{"formula": "monoclinic CoBr2·2H2O", "sg": "C2/m, monoclinic", "xc": "r²SCAN+U+rVV10", "mh* (∥ c) [m_e]": 0.38, "mh* (⊥ bc plane) [m_e]": 31}
{"formula": "rhombohedral thallium plutonium selenide (TlPuSe2)", "sg": "R-3m, rhombohedral", "xc": "r²SCAN+rVV10", "effective hole mass parallel to the ab plane [m_e]": 0.44}
{"formula": "Ba3BN3", "sg": "P4/mmm", "xc": "r²SCAN", "effective hole mass parallel to the ab plane [m_e]": 0.57, "mh* (∥ c) [m_e]": 14}
{"formula": "orthorhombic yttrium scandium sulfide (YScS3)", "sg": "Pnma, orthorhombic", "xc": "r²SCAN", "b-axis hole mass mh,b [m_e]": 0.29, "mh* (∥ c) [m_e]": 1.4, "hole effective mass along [100] [m_e]": 2.0}
{"formula": "Tutton salt Rb2Cu(SO4)2·6H2O", "xc": "r²SCAN", "b-axis hole mass mh,b [m_e]": 41}
{"formula": "orthorhombic In2TiO5 (indium titanate)", "sg": "Cmcm, orthorhombic", "xc": "r²SCAN", "hole effective mass along [100] [m_e]": 1.2, "mh* (∥ c) [m_e]": 1.3, "b-axis hole mass mh,b [m_e]": 9.8}
{"formula": "Ge3S2Cl2", "sg": "C2/m", "xc": "r²SCAN+rVV10", "hole effective mass along a direction 8° from [10−1] [m_e]": 0.55, "hole effective mass at 27° from the c* axis [m_e]": 1.0, "b-axis hole mass mh,b [m_e]": 1.1}
{"formula": "orthorhombic NpTeCl", "sg": "Pmmn, orthorhombic", "xc": "r²SCAN+rVV10", "b-axis hole mass mh,b [m_e]": 0.35, "hole effective mass along [100] [m_e]": 11}